## NaBeN in R3m
vdW-DF3-opt2 results
net magnetic moment: 0.00 μB/atom

## LiGaO2 in Cm
r2SCAN meta-GGA results
net magnetic moment: 0.00 μB/atom